Computed values

amorphous Ga-Zn oxide (Ga:Zn = 5:1), H atom (neighbours Ga at 1.59 Å (which has 4 O); nearest O at 2.53 and 2.57 Å) at an O vacancy holding one H (charge 0; as H on metal; the missing O was bonded to 3 Ga; nearest metals Ga at 1.6 Å, Ga at 1.7 Å, Ga at 1.9 Å, Zn at 3.2 Å and Ga at 3.3 Å); HSE06 on r²SCAN geometries (remark: not checked against measurements; a learned potential made the glass; this form is never the stable one in HSE06); A_iso(¹H) 12.4 MHz; principal ¹H hyperfine coupling constant of least magnitude 10.0 MHz; intermediate-magnitude principal value of the ¹H hyperfine tensor 10.1 MHz; principal ¹H hyperfine coupling constant of greatest magnitude 17.0 MHz